Computed values

WNi (space group P4/mmm), (101) surface, 10.8 Å film
functional: PW91
density of states within about 0.2 eV of the Fermi level: 0.844 states/eV per atom

Sr2Pb3 intermetallic (space group P4/mbm, #127), (1 0 0) slab, 16.9 Å film
functional: PBEsol
density of states within about 0.2 eV of the Fermi level: 0.589 states/eV per atom

MoMn intermetallic (space group Cmmm, #65), (0 1 0) slab, 12.7 Å film
functional: PBEsol
density of states within about 0.2 eV of the Fermi level: 1.136 states/eV per atom
spin polarisation near the Fermi level: 28.34 %
largest spin moment on one atom: 2.047 μB

Cu, (1 1 1) slab, 12.6 Å film
functional: r2SCAN
density of states within about 0.2 eV of the Fermi level: 0.306 states/eV per atom

PtNiGe2 (space group Pmn21)
functional: PBE
density of states within about 0.2 eV of the Fermi level: 0.347 states/eV per atom

ullmannite-type PdSbS (space group P213), (001) surface, 9.4 Å film
functional: PBEsol
density of states within about 0.2 eV of the Fermi level: 0.441 states/eV per atom

Rh, (1 1 1) slab, 10.9 Å film
functional: r2SCAN
density of states within about 0.2 eV of the Fermi level: 1.512 states/eV per atom

Li2MnCoAs2 (lithium manganese cobalt arsenide) (space group P-4m2, #115)
functional: LDA
remark: doubtful
density of states within about 0.2 eV of the Fermi level: 0.733 states/eV per atom
spin polarisation near the Fermi level: -40.23 %
largest spin moment on one atom: 1.774 μB

RuGeO4 (space group Cmmm, #65), (0 1 0) slab, 9.5 Å film
functional: PBEsol
density of states within about 0.2 eV of the Fermi level: 0.589 states/eV per atom

Mn2Sb (manganese antimonide) (space group P4/nmm, #129), (1 0 0) slab, 3.9 Å film
functional: PBE
remark: not the ground state
density of states within about 0.2 eV of the Fermi level: 0.897 states/eV per atom
spin polarisation near the Fermi level: -16.57 %
largest spin moment on one atom: 3.707 μB

B2 NiAl, (1 1 0) slab, 8.1 Å film
functional: PBE
density of states within about 0.2 eV of the Fermi level: 0.512 states/eV per atom

ScAg intermetallic, (110) surface slab, about 7 Å thick, with Lu for the outermost Sc
functional: r2SCAN
density of states within about 0.2 eV of the Fermi level: 0.834 states/eV per atom

PtPdGe2 (platinum palladium germanide) (space group Pmn21, #31), (0 1 0) slab, 11.6 Å film
functional: PBE
density of states within about 0.2 eV of the Fermi level: 0.357 states/eV per atom

ordered Hf0.75Ti0.25C (space group P4/mmm, #123), (1 1 0) slab, 11.4 Å film
functional: PBEsol
density of states within about 0.2 eV of the Fermi level: 0.162 states/eV per atom

ordered Zr0.5Ti0.5Si (space group Pmn21, #31), (1 0 0) slab, 7.4 Å film
functional: r2SCAN+SOC
density of states within about 0.2 eV of the Fermi level: 0.537 states/eV per atom

TaW (space group P2/m)
functional: rev-vdW-DF2
density of states within about 0.2 eV of the Fermi level: 0.751 states/eV per atom